Computed values

Within DFT (r2SCAN), an In atom (bonded to 4 O and 1 H; to 6 O without the defect; 1.92 Å from the defect) at an O vacancy holding one H (charge -1; as H on metal; the missing O was bonded to 1 In, 1 Ga and 2 Zn; nearest metals Zn at 1.7 Å, Zn at 1.8 Å, Ga at 1.8 Å, In at 2.6 Å and Zn at 3.3 Å) in amorphous InGaZnO₄ cooled from the melt at 270 K/ps (remark: not checked against measurements; a learned potential made the glass; it may ionize in a larger cell; metals trap two of the electrons, and in HSE06 such forms are almost never as stable as charge +1; without the cell's charged background, about 0.2 eV higher per unit of positive charge; with the core hole its sign may differ) is found to have an initial-state In 1s binding-energy shift (relative to its element's mean in the defect-free film) of 0.50 eV and an initial-state In 1s binding-energy shift (relative to the same atom without the defect) of 0.28 eV.